Computed values

Within r2SCAN, CoGa3 [Cmcm, orthorhombic] is found to have a permittivity at 633 nm (ε1) of 16 and a permittivity at 633 nm (ε2) of 40.